Calculated properties

We ran r²SCAN on r²SCAN+rVV10 geometries on a C atom (bonded to 2 H and 2 C; one of 2 alike) of intact adsorbed BuSH on clean Ru(0001) (surface concentration Γ = 0.99 nm⁻²) (remark: at best metastable, as a reacted form is lower; the hole is probably overscreened in this small cell) and found that its Bader charge of C (with the core hole, counting its charge) is -1.07 e and its adsorbate's gain of Bader electrons with the core hole (which overstates the charge transfer) is 0.42.
When a C atom (in C12H29HfN3; bonded to H, N and C) of the adsorbed product of the step O-Hf(NEt2)3* + H → O-Hf(NEt2)2(NEtCHMe)* + H2 (earlier: Hf(NEt2)4 binds at O-H and loses NEt2 as HNEt2) on α-cristobalite SiO2(101) with 4.9 single silanols per nm² (coverage 0.61 per nm²) is calculated with r²SCAN on r²SCAN+rVV10 geometries (remark: the product may have lower forms), the Bader charge of C (ground state) is 0.32 e, the Bader charge of C (with the core hole, counting its charge) is -0.69 e, the local spin moment of C (ground state) is 0.31 μB, the local spin moment of C (with the core hole) is 0.22 μB and the adsorbate's gain of Bader electrons with the core hole (which overstates the charge transfer) is 0.15.
When a C atom (bonded to 3 H and Pt; one of 3 alike) of intact adsorbed Pt(MeCp)Me3 on clean (0001)-oriented α-Al$_{2}$O$_{3}$ surface (surface concentration Γ = 0.73 nm⁻²) is calculated with r²SCAN on r²SCAN+rVV10 geometries, the Bader charge of C (ground state) is -0.13 e, the Bader charge of C (with the core hole, counting its charge) is -1.03 e, the adsorbate's gain of Bader electrons with the core hole (which overstates the charge transfer) is 0.08 and the range of the initial-state C 1s shifts over the like atoms (highest less lowest) is 0.23 eV.
We ran r²SCAN on r²SCAN+rVV10 geometries on a C atom (bonded to H and 2 C; C-C 1.39 to 1.46 Å) of intact adsorbed MgCp2 on Mo(110), with half a layer of O in threefold hollows (2×1) (coverage 0.89 per nm²) (remark: partly dissociated, with a bond stretched by over 18%) and found that its Bader charge of C (ground state) is -0.17 e, its Bader charge of C (with the core hole, counting its charge) is -1.25 e and its adsorbate's gain of Bader electrons with the core hole (which overstates the charge transfer) is 0.67.
When a C atom (bonded to 3 H and Si; one of 2 alike) of intact adsorbed SiMe2(NMe2)2 on clean Ir(111) (surface concentration Γ = 0.98 nm⁻²) is calculated with r²SCAN on r²SCAN+rVV10 geometries (remark: the hole is probably overscreened in this small cell), the Bader charge of C (with the core hole, counting its charge) is -1.45 e and the adsorbate's gain of Bader electrons with the core hole (which overstates the charge transfer) is 0.43.
When a C atom (bonded to 2 H, C and S) of intact adsorbed BuSH on Si(100)-p(2×2) (clean, buckled dimers) (surface concentration Γ = 0.85 nm⁻²) is calculated with r²SCAN on r²SCAN+rVV10 geometries, the Bader charge of C (ground state) is -0.14 e.
When a C atom (bonded to 3 H and C; one of 3 alike) of intact adsorbed (2,4-dimethylpentadienyl)(ethylcyclopentadienyl)ruthenium on hydroxylated monoclinic HfO$_{2}$($\bar{1}$11) surface (2.3 terminal OH/nm², 2.3 bridging OH/nm²) (surface concentration Γ = 0.76 nm⁻²) is calculated with r²SCAN on r²SCAN+rVV10 geometries, the Bader charge of C (ground state) is 0.01 e, the Bader charge of C (with the core hole, counting its charge) is -1.09 e, the adsorbate's gain of Bader electrons with the core hole (which overstates the charge transfer) is 0.07 and the range of the initial-state C 1s shifts over the like atoms (highest less lowest) is 0.20 eV.
When a C atom (in C8H13Pt; bonded to 3 C and Pt) of reacted Pt(MeCp)Me3 (split into C8H13Pt (on W) and CH3 (on W)) on clean W(110) (surface concentration Γ = 0.88 nm⁻²) is calculated with r²SCAN on r²SCAN+rVV10 geometries (remark: other products may be lower), the Bader charge of C (ground state) is -0.10 e, the Bader charge of C (with the core hole, counting its charge) is -1.07 e and the adsorbate's gain of Bader electrons with the core hole (which overstates the charge transfer) is 0.82.
When a C atom (in C3H9Si; bonded to 3 H and Si; one of 3 alike) of the adsorbed product of the step O-H* + SiMe3(NMe2) → O-SiMe3* + HNMe2 on OH- and NH-covered beta-phase Si$_{3}$N$_{4}$(0001) (6.0 and 6.0 per nm², respectively) (surface concentration Γ = 0.67 nm⁻²) is calculated with r²SCAN on r²SCAN+rVV10 geometries (remark: the surface is metastable, as it has a lower form; the product may have lower forms), the Bader charge of C (ground state) is -0.77 e, the Bader charge of C (with the core hole, counting its charge) is -1.42 e, the adsorbate's gain of Bader electrons with the core hole (which overstates the charge transfer) is 0.08 and the range of the initial-state C 1s shifts over the like atoms (highest less lowest) is 0.11 eV.
When a C atom (bonded to 3 H and N; one of 3 alike) of intact adsorbed NMe3 on clean RuAl(110) slab (surface concentration Γ = 1.00 nm⁻²) is calculated with r²SCAN on r²SCAN+rVV10 geometries, the Bader charge of C (ground state) is 0.26 e, the Bader charge of C (with the core hole, counting its charge) is -0.81 e and the adsorbate's gain of Bader electrons with the core hole (which overstates the charge transfer) is 0.34.
When a C atom (bonded to 2 N, and to Ti of the surface) of intact adsorbed 1,3-dimethylimidazol-2-ylidene on bare TiN(100) (coverage 0.86 per nm²) is calculated with r²SCAN on r²SCAN+rVV10 geometries (remark: the hole is probably overscreened in this small cell), the Bader charge of C (with the core hole, counting its charge) is -0.23 e and the adsorbate's gain of Bader electrons with the core hole (which overstates the charge transfer) is 1.01.